First-principles data

indium gallium oxide (amorphous, 1 In per 1 Ga), In atom (with a share of the trapped electrons; neighbours O at 2.10, 2.17, 2.40 and 2.64 Å; nearest metal In at 3.02 Å; 4.35 Å from the defect) at interstitial H (charge -1; as a hydroxyl; nearest metals Ga at 2.4 Å, Ga at 2.4 Å, Ga at 2.6 Å, In at 2.9 Å and In at 3.1 Å) / r2SCAN meta-GGA (remark: a learned potential made the glass; it may ionize in a larger cell; metals trap two of the electrons, and in HSE06 such forms are almost never as stable as charge +1; includes a lasting rearrangement of the glass) / increase in s-electron count within the atomic sphere relative to the same atom without the defect 0.20
TiSi [Pnma], free-standing 1.25 nm thick (001) film, 20 atomic planes, Si/Ti termination top and bottom, bulk-truncated distance to the next Si/Ti layer 1.13 Å, 300 K, I ∥ [100] / RPBE on rescaled r2SCAN geometries (remark: not checked against measurements) / ballistic conductance per unit width for a Fermi level shift of -0.2 eV 4.23 G₀/nm / ballistic conductance per unit width for a Fermi level shift of -0.1 eV 3.09 G₀/nm / ballistic conductance per unit width for a Fermi level shift of +0.1 eV 3.71 G₀/nm / ballistic conductance per unit width for a Fermi level shift of +0.2 eV 3.66 G₀/nm
Si(100)-(2×1), with one H on each dimer atom, reaction PH3 → PH2* + H* (opening one of the surface's Si-Si bonds), 1.18 nm² cell / r2SCAN+rVV10 / bond distance of the new P-Si bond in the final state 2.28 angstrom / bond distance of the new H-Si bond in the final state 1.49 angstrom
alpha-quartz SiO2 [P3221], interstitial Cu, net spin 1 μB at charge 0 and 0 μB at charge -1, in a metastable form at charge 0 / HISS (remark: one charge is never the lowest (negative U); such barriers missed their lab check, and real ones can be far lower) / nonradiative electron capture barrier in the Marcus approximation, charge state 0 before capture 1.96 eV / Marcus barrier for hole capture in charge state -1 2.16 eV
bare α-Al2O3(0001), surface O atom (bonded to 3 Al, and to Zr of the adsorbate; level with the adsorbate-free surface's top heavy atom) beside intact adsorbed ZrCp(NMe2)3, coverage 0.73 per nm² / r2SCAN ΔSCF on r2SCAN+rVV10 geometries (remark: its lab check passed, but had no case like this; partly dissociated, with a bond stretched by over 18%; at best metastable, as a reacted form is lower) / O 1s BE (vs. E_vac of the adsorbate-free surface, one-point calibration to experiment) 536.05 eV / ΔE_B(O 1s) relative to the substrate line 0.72 eV / O 1s BE shift from the substrate line (initial-state part only) 0.96 eV / O 1s core-level shift from the substrate line (final-state part only) -0.24 eV
Al [Fm-3m], O-P pair (interstitial O and P on Al's site), supercell size: 108 sites / PBEsol on rescaled r2SCAN geometries (remark: not checked against measurements; takes r2SCAN's k-mesh correction, which is too large for this functional) / binding energy E_b in the most energetically favorable arrangement identified (positive values indicate attraction) 0.094 eV
monoclinic HfO2, Ti_Hf, spin-1 center in the -2 charge state, symmetry close to C1 / r2SCAN on HSE06 geometries / integrated spin density summed over all Hf sites 0.19 electrons / integrated spin density summed over all O sites 0.29 electrons / integrated spin density summed over all Ti sites 1.52 electrons
an extra Ti atom in amorphous WN, relaxed from the largest voids, mean over sites / r2SCAN meta-GGA (remark: a learned potential made the glass) / net Bader charge on Ti in the relaxed resting position 1.74 e / Bader volume of Ti at its equilibrium site 8.8 Å^3 / magnetic moment of Ti at rest 0.0 Bohr magnetons / d_min(Ti–X) at rest, X = any neighbouring atom 1.97 angstrom